Simulation summary

Q: What does r2SCAN+rVV10 give for the reaction S-S + CH3OH → S-OCH3 + H-S of one molecule with one S-S bond in amorphous GeS2 (at one 2.05 Å bond picked as typical, with the attacked S bonded to 1 S and 1 Ge, and the leaving S to 1 S and 1 Ge at an angle of 101° to the bond, with the molecule beside it, before it reacts) (remark: a learned potential made the glass)?
A: The QTAIM charge of the attacked S center is -0.35 e, the net Bader charge on the departing S is -0.32 e, the Bader charge q of the O from the incoming molecule is -1.19 e and the Bader charge on the transferred H atom is 0.61 e.